| Compound | Space group | System | Functional | Remark | Result |
|---|---|---|---|---|---|
| gas-phase electron-impact dissociative ionization P(CF3)2 + e⁻ → P(CF3)⁺ (rearranged) + CF3 + 2e⁻ | - | - | r²SCAN-D4//ωB97X-D3(BJ) | not checked against measurements | thermochemical reaction threshold ΔE(0 K) 10.75 eV |
| gas-phase reaction SiMe3(iBu) → SiHMe3 + Me2C=CH2 | - | - | r²SCAN-D4//PBE0-D3(BJ) | not checked against measurements | enthalpy of activation at 298 K (one step) 318.3 kJ mol⁻¹ |
| cyclo[C(C(CH2)2)CCHC(CH3)CHCH](ads) → cyclo[C(C(CH)(CH2))CCHC(CH3)CHCH](ads) + H(ads) on Ru(10-15) | - | - | optB88-vdW//rev-vdW-DF2 | not checked against measurements | energy of reaction with all species adsorbed separately -0.36 eV |
| the gas-phase ion-pair formation e⁻ + SbH2(NCO) → SbH(NCO)⁺ + H⁻ + e⁻ | - | - | ωB97M-V//ωB97X-D3(BJ) | not checked against measurements | thermochemical reaction threshold ΔE(0 K) 10.19 eV |
| Si3Ge:Bi (P-4m2, 12.5% of Ge sites, [Bi] = 1.5×10²¹ cm⁻³) | - | ordered alloy, periodic array of neutral dopants, at the undoped r2SCAN lattice, no spin-orbit coupling | DFT (r2SCAN) | the same calculation in HSE06 missed its lab check | theoretical change in E_g on adding as many electrons to the undoped host in jellium -0.006 eV |
| interface model of monoclinic HfO2(001) on a-SiO2 | - | Si atom (bonded to 1 H at 1.44 Å and 3 O at 1.61 to 1.64 Å; bonded to the added H; 1.5 Å into the amorphous SiO2 from the interface) at interstitial H (charge -1; 1.3 Å into the amorphous SiO2 from the interface) in a stack | r²SCAN ΔSCF on HSE06 geometries | atoms' shifts narrowly missed their lab check; one small model of the interface; the frozen core made Si's shifts 12% too large in test molecules | silicon 2p binding energy minus its average over the interior of the amorphous SiO2 lacking the defect -1.90 eV |
| surface reaction CCCHCC_ads → CHCC_ads + C2_ads at the Al/Ni-terminated (110) surface of NiAl | - | - | RPBE//rev-vdW-DF2 | - | activation energy (E_a) relative to the adsorbed reactant state 1.73 eV |
| clean amorphous HfO2 surface | - | ligand transfer O* + SO2Cl2 → O-SO2Cl* + Cl*, which hands Cl to a top Hf atom (originally bonded to 5 O), 1.19 nm² cell | HSE06-D3(BJ)//r²SCAN+rVV10 | not checked against measurements; one patch of a glass that a learned potential made | adsorption energy of the reactant in the initial state, negative when bound -1.12 eV; reaction energy referenced to the separated reactants -3.31 eV; energy change of reaction from isolated reactants to product, best site found -4.19 eV |
| Pd2Si | P-62m | r2SCAN structure | LAK | - | average Fermi velocity 7.88 ×10⁵ m/s |
| gas-phase reaction BCl3(NCMe) → BCl3 + MeCN | - | NCMe: acetonitrile | ωB97M-V//PBE0-D3(BJ) | this method missed its lab check | enthalpy of bond dissociation at 298 K 30.2 kJ mol⁻¹; Gibbs free energy of reaction at 298 K and 1 bar -14 kJ mol⁻¹; Gibbs free energy of reaction at 500 K and 1 bar -46 kJ mol⁻¹; Gibbs free energy of reaction at 700 K and 1 bar -78 kJ mol⁻¹ |
| amorphous InZnO_x (In/Zn = 1/3) | - | O atom (bonded to 1 In and 3 Zn; 3.42 Å from the defect) at interstitial H (charge +1; as a hydroxyl; nearest metals Zn at 2.4 Å, Zn at 2.4 Å, Zn at 2.5 Å, Zn at 2.9 Å and Zn at 2.9 Å) | LAK on r²SCAN geometries | such values missed their lab check; a learned potential made the glass | ¹⁷O NMR quadrupolar coupling parameter C_Q 4.44 MHz |
| gas-phase dissociation Ta(NEtMe)3⁻ → Ta(NEtMe)2⁻ + NEtMe | - | - | ωB97M-V//ωB97X-D3(BJ) | not checked against measurements; a ground state's spin is unsure; the ion is at best metastable | reaction energy for dissociation at 0 K 3.42 eV |
| gaseous MoOBr4⁺ | - | doublet, rearranged, cation of: tetrabromooxomolybdenum | ωB97X-D3(BJ) | - | distance between Mo and O 1.618 Å; shortest d(Mo–Br) 2.330 Å |
| the aqueous equilibrium [In(C2H8N2)(H2O)4]³⁺ ⇌ [In(C2H8N2)(OH)(H2O)3]²⁺ + H⁺ | - | ligand, in any protonation state: ethylenediamine | LC-ωPBE-D3(BJ)/SMD//B3LYP-D4 with no outer waters and a literature proton hydration energy | the same calculation in ωB97M-V/SMD missed its lab check; the method's mean absolute error on like measurements is 4.1 log units | acidity constant pK_a at 25 °C 1.9 |
| AlAs | F-43m | coherent twin boundary on (111), a rotation twin, with 2×10²⁰ free holes per cm³ | LDA on r²SCAN geometries | not checked against measurements | fault energy per unit area 7.1 mJ/m² |
| clean α-Al2O3(0001) surface | - | surface O atom (bonded to 2 Al, and to W of the adsorbate; 0.3 Å above the adsorbate-free surface's top heavy atom) beside reacted WF6 (split into F4W (on Al and O) and 2 × F (on Al)), coverage 0.73 per nm² | r²SCAN+rVV10 | other products may be lower | smallest bond length d(O–Al) 2.00 Å; largest bonded O–Al distance 2.15 Å; r(O_surf–W_ads) 1.86 Å |
| a rearranged form of amorphous InGaZnO4 with OH, after adsorbing 3.4 HCl per nm² | - | 1.16 nm² cell | rev-vdW-DF2//r²SCAN+rVV10 | a rebuilt layer, which a real surface needn't reach; one patch of a glass that a learned potential made | vacuum level shift relative to the unmodified surface, referenced to the electrostatic potential deep in the slab 1.20 eV |
| Ge(100)-(2×1), with one OH and one H on each dimer, and every OH on the same side of the row | - | band of the bend of GeH bonded to three Ge (6 modes per cell) at the reacting site after the step O-H* + HfCl4 → O-HfCl3* + HCl, 1.3 nm² cell | r²SCAN+rVV10 | not checked against measurements; this method's intensities are noisy on Si and Ge, and weak ones by twofold or more; the product may have lower forms | IR band intensity per simulation cell (electric field along the surface normal) 1.5 km/mol |
| clean (-111)-oriented monoclinic ZrO2 surface | - | F atom (in C4F4; bonded to C; F-C 1.35 Å; one of 2 alike) of reacted hexafluorobutadiene (split into C4F4 (on O and Zr) and 2 × F (on Zr)), coverage 0.75 per nm² | PBEsol ΔSCF on r²SCAN+rVV10 geometries | its lab check passed, but had no case like this; other products may be lower | F 1s XPS peak position on a binding-energy scale zeroed at the adsorbate-free surface's vacuum level and calibrated with one measured line 692.08 eV |
| a-In–Ga–Zn–O with cation ratio In:Ga:Zn = 1:4:1 | - | In atom (bonded to 5 O at 2.03 to 2.27 Å) (the lower in coupling of 2 such), defect-free, quenched sample 2 | r²SCAN with semicore states | such values missed their lab check, which had only other elements; a learned potential made the glass | ¹¹⁵In C_Q -321 MHz |
| c-Si | - | C(i)-In(Si) associate, charge 0, spin 1/2, about Cs symmetry, nucleus: Si with 4 Si at 2.33 to 2.36 Å, 3.41 Å from the atom with the most spin, mean of 2 alike | PBEsol on HSE06 geometries | sensitive to the k-mesh; the isotropic part lacks core polarization | A_iso(²⁹Si) -16.1 MHz; anisotropic ²⁹Si hyperfine constant b (A∥ = a + 2b) -4.40 MHz |
| amorphous In-Ga-Zn oxide (In:Ga:Zn = 3:1:2) | - | O atom (bonded to 3 In and 1 Ga; 2.89 Å from the defect) at an O vacancy holding one H (charge -1; as H on metal; the missing O was bonded to 2 In, 1 Ga and 1 Zn; nearest metals Ga at 1.9 Å, Zn at 1.9 Å, In at 2.1 Å, In at 2.3 Å and In at 3.7 Å) | DFT (r2SCAN) | not checked against measurements; a learned potential made the glass; metals trap two of the electrons, and in HSE06 such forms are almost never as stable as charge +1; without the cell's charged background, about 0.2 eV higher per unit of positive charge; with the core hole its sign may differ | O 1s binding energy shift in the initial-state approximation, relative to the O mean in the pristine film -0.05 eV; defect-induced initial-state shift in the O 1s binding energy of the same atom 0.19 eV |
| gas-phase ion-pair formation e⁻ + As2 → As⁺ + As⁻ + e⁻ | - | parent molecule: diarsenic | CCSD(T)//ωB97X-D3(BJ) | not checked against measurements; an atom's spin-orbit lowering may be too small | thermochemical reaction threshold ΔE(0 K) 12.75 eV |
| amorphous GaZnO_x (Ga/Zn = 5/1) | - | Ga atom (bonded to 5 O and 1 H; to 4 O without the defect; 1.70 Å from the defect) at an O vacancy holding one H (charge -1; as H on metal; the missing O was bonded to 3 Ga; nearest metals Ga at 1.3 Å, Ga at 2.0 Å, Ga at 2.4 Å, Ga at 3.0 Å and Ga at 3.5 Å) | DFT (r2SCAN) | such values missed their lab check; a learned potential made the glass; metals trap two of the electrons, and in HSE06 such forms are almost never as stable as charge +1 | ⁷¹Ga quadrupolar coupling constant C_Q -22.4 MHz; asymmetry η_Q of the quadrupole coupling tensor 0.41 |
| gas-phase reaction WCl2(OH)4 → WCl(OH)4 + Cl | - | - | a collision-limit estimate on r²SCAN-D4//PBE0-D3(BJ) | not checked against measurements | common logarithm of an upper bound on the high-pressure-limit rate constant in s⁻¹ at 200 °C -15.0; common logarithm of an upper bound on the high-pressure-limit rate constant in s⁻¹ at 300 °C -9.5; common logarithm of an upper bound on the high-pressure-limit rate constant in s⁻¹ at 400 °C -5.6 |
| β-Si3N4(0001) with 6.0 OH and 6.0 NH per nm² | - | reaction N-H* + Hf(NMe2)4 → N-Hf(NMe2)3* + HNMe2 (Hf(NMe2)4 = tetrakis(dimethylamido)hafnium) at a full inhibitor layer of bis(dimethylamino)dimethylsilane (bound by SiMe2(NMe2)2 + H* → SiC4H12N* + C2H7N; 2.0 per nm²), 1.50 nm² cell, gas at 10 Pa | transition-state theory on rev-vdW-DF2//r²SCAN+rVV10 | not checked against measurements; a surface atom is drawn up, over an unknown barrier; from a constrained structure, not a true saddle; other bonds change too; the final products' energy is unknown; the slab has a lower form; with estimated vibrations | log10 of the net rate per site in s⁻¹ at 150 °C, ignoring competing reactions -58.2; log10 of the net rate per site in s⁻¹ at 250 °C, ignoring competing reactions -47.6; log10 of the net rate per site in s⁻¹ at 350 °C, ignoring competing reactions -40.4 |
| hcp Re | - | - | RPBE + Boltzmann transport with electron-phonon scattering | the lattice has imaginary phonons at 295 K in one or more functionals | phonon-limited electrical resistivity along a at 295 K 16.7 uOhm cm; phonon-limited electrical resistivity along c at 295 K 11.6 uOhm cm; resistivity due to phonon scattering at T = 295 K (1/σ_avg, with σ averaged over directions) 14.6 uOhm cm; EMFP at 295 K (ρλ product / phonon-limited resistivity) 4.22 nm |
| otherwise H-covered Ge(001)-2×1 | - | reaction BH3(g) → BH2* + H* (dissociative adsorption; BH2 goes to the Sn atom and H to the Ge atom) at the two atoms of one dimer (bare Ge and bare Sn), 2.56 nm² cell | HSE06-D3(BJ)//r²SCAN+rVV10 | r2SCAN+rVV10 missed its lab check on barriers | forward reaction barrier from the adsorbed state 0.20 eV; transition state energy with respect to the isolated reactants -1.06 eV; reverse activation energy 0.39 eV |
| splitting of adsorbed cyclo[CH(SiH3)CHCHCHCH] into adsorbed Cp and adsorbed SiH3 on the Si-terminated (111) facet of CoSi2 | - | - | RPBE//rev-vdW-DF2 | the reactant is unbound in this method, so this means little | activation energy (E_a) relative to the adsorbed reactant state 0.98 eV |
| gas-phase reaction Co(CO)2(NO)(PMe3) → Co(CO)2(NO) + PMe3 | - | - | a collision-limit estimate on r²SCAN-D4//PBE0-D3(BJ) | not checked against measurements; the functionals disagree widely; the program warned about an electronic state | common logarithm of an upper bound on the high-pressure-limit rate constant in s⁻¹ at 200 °C -4.2; common logarithm of an upper bound on the high-pressure-limit rate constant in s⁻¹ at 300 °C -0.1; common logarithm of an upper bound on the high-pressure-limit rate constant in s⁻¹ at 400 °C 2.8 |
| wurtzite AlN | P63mc | C on Al's site, charge 0, spin 1/2, about Cs symmetry, nucleus: Al with 4 N at 1.87 to 1.94 Å, 2.76 Å from the atom with the most spin, mean of 2 alike | hybrid DFT (HSE06) | the isotropic part lacks core polarization | ²⁷Al Fermi contact coupling A_iso 16.4 MHz; ²⁷Al dipolar hyperfine coupling b (A_∥ = a_iso + 2b) 1.56 MHz |
| TiN (100), bare | - | bis(cyclopentadienyl)ruthenium adsorbed on a full inhibitor layer of butanal (bound by butanal → C4H7O* + ½ H2; 5.6 per nm²), less one molecule per cell,, 1.78 nm² cell, gas at 10 Pa | transition-state theory on optB88-vdW//r²SCAN+rVV10 | not checked against measurements; with estimated vibrations | common logarithm of the fraction of sites occupied by the intact molecule at equilibrium at 250 °C, disregarding reactions -5.9 |